{"compound": "volume diffusion of S in fcc Au", "method": "PBEsol", "remark": "the same calculation in r2SCAN missed its lab check", "migration barrier of the pair of substitutional S and a vacancy on Au sites [eV]": 0.69, "migration barrier of the S interstitial or interstitialcy [eV]": 0.35}